{"formula": "Cl-exchanged α-quartz SiO2(0001) (9.7 geminal silanols per nm², 9.7 OH→Cl exchanges per nm²)", "case": "one impact of a neutral 25 eV Ar atom, normal incidence, aimed 0.1 Å from the highest Si atom, on a line passing 1.31 Å from an Cl 1.5 Å above the top and 0.10 Å from an Si at the top, slab at 0 K, depths below the host's highest atom, negative above it", "xc": "r²SCAN molecular dynamics", "remark": "one trajectory, not a mean", "substrate kinetic energy E_k at 1.2 fs [eV]": 0.00, "substrate kinetic energy E_k at 7.1 fs [eV]": 0.00, "substrate kinetic energy E_k at 13 fs [eV]": 0.01, "substrate kinetic energy E_k at 19 fs [eV]": 0.36, "substrate kinetic energy E_k at 24.1 fs [eV]": 2.39, "substrate kinetic energy E_k at 26.9 fs [eV]": 4.44}